According to DFT-HSE06, a pair made of silicon on the lanthanum site and a lanthanum vacancy in A-type lanthanum oxide (remark: the host may rearrange around Si_La–v_La(0); Si_La–v_La can rearrange into a lower defect) has a metastable acceptor level (0/-1) above E$_v$ of 1.70 eV and a metastable acceptor level (0/-1) below E$_c$ of 3.60 eV.

At the DFT-HSE06 level, a pair made of aluminum on the gallium site and arsenic on the nitrogen site in hexagonal gallium nitride shows a pairing energy for Al$_{\mathrm{Ga}}^{0}$ + As$_{\mathrm{N}}^{+1}$ + h⁺ -> (Al$_{\mathrm{Ga}}$-As$_{\mathrm{N}}$)$^{+2}$ (energy released on pairing) of -0.14 eV, a pairing energy for Al$_{\mathrm{Ga}}^{0}$ + As$_{\mathrm{N}}^{+1}$ -> (Al$_{\mathrm{Ga}}$-As$_{\mathrm{N}}$)$^{+1}$ (energy released on pairing) of -0.18 eV and a pairing energy for Al$_{\mathrm{Ga}}^{0}$ + As$_{\mathrm{N}}^{0}$ -> (Al$_{\mathrm{Ga}}$-As$_{\mathrm{N}}$)$^{0}$ (energy released on pairing) of -0.22 eV.

At the RPA+ on r2SCAN's orbitals level, Co migration by the interstitial mechanism in Si (diamond-cubic, charge 0, unpaired electrons: 1) shows a three-dimensional diffusion barrier of 0.31 eV.

According to DFT-r2SCAN, a neutral yttrium vacancy in cubic Y$_4$AsSe$_3$ (Pm$\bar{3}$m, No. 221) (site 1a at 0 0 0, Y-rich) has a defect formation energy without geometry optimisation of 0.59 eV.

According to DFT-r2SCAN, rhombohedral ordered Hg$_{0.5}$Cd$_{0.5}$O(10$\bar{1}$4) surface (R$\bar{3}$m, No. 166) (top layer O, then HgCd, from the bulk band edges) has a CBM depth below vacuum of 5.66 eV.

According to DFT-r2SCAN, the (001) surface of BaCuSi4O10 (P4/ncc) (ending in half a plane of Ba over CuO4) has an atom-projected moment m of the Cu atoms closest to the surface of 0.71 μ_B.

According to DFT-r2SCAN, the (102) surface of PdSi3P4 (I-42m) (ending in PdSi3P4 over PdSi3P4) has an out-of-plane displacement of outer palladium atoms (positive away from the slab centre) of -0.60 Å.

At the r2SCAN with HSE06 band edges level, the aluminum self-interstitial in orthorhombic Al$_4$BaS$_7$ (Pmn2$_1$, No. 31) (remark: further charges may be stable) shows a number of unpaired electrons in the +3 charge state of 0.00, a number of unpaired electrons in the +2 charge state of 1 and a number of unpaired electrons in the +1 charge state of 0.00.

At the DFT-r2SCAN level, a neutral aluminum vacancy in rhombohedral ordered Ga$_{1.5}$Al$_{0.5}$O$_3$ (R$\bar{3}$, No. 148) (Al-rich) shows a defect formation energy without geometry optimisation of 14.35 eV and a change in total magnetic moment of 1 μ_B.

According to DFT-HSE06, triclinic VZn$_2$BiO$_6$(001) surface (P$\bar{1}$, No. 2) (top layer O (out of VO$_2$), then VO (out of VO$_2$) and O, from the bulk band edges) has an ionisation energy of 8.45 eV.

At the r2SCAN+rVV10 level, the (10-11) surface of BaMg2Bi2 (P-3m1) (ending in Mg over Bi, from the bulk band edges) shows an ionisation energy of 3.75 eV.

At the r2SCAN with HSE06 band edges level, F on O's site in alpha-Bi2O3 (P21/c) (site 4e at 0.28 0.2 0.21, in the growth that favours it most) shows a midgap formation energy of 0.00 eV.

According to r2SCAN+rVV10 with HSE06 band edges, interstitial Se in CuTiPSe5 (P-1) (in the growth that favours it most) has a midgap formation energy of 1.35 eV.

At the r2SCAN with HSE06 band edges level, an interstitial hydrogen atom in monoclinic strontium gallate (P2$_1$/c, No. 14) (in the growth that favours it most) shows a formation energy at the VBM for charge state +1 of -2.26 eV and a formation energy at the VBM for charge state -1 of 5.87 eV.

At the DFT-r2SCAN level, a neutral aluminum vacancy in monoclinic Al$_3$Pd$_2$Ba$_2$ (C2/m, No. 12) (site 4i at 0.16 0 0.43, Al-rich) shows a defect formation energy without geometry optimisation of 1.84 eV and a change in total magnetic moment of 0.0 μ_B.

At the DFT-r2SCAN level, a dilute Al solute in FeIr3 (Pm-3m) (remark: it replaces Fe) shows a ΔH$_{soln}$ (at solute saturation) of 0.54 eV and a misfit volume ΔV of 1.1 Å³ per solute atom.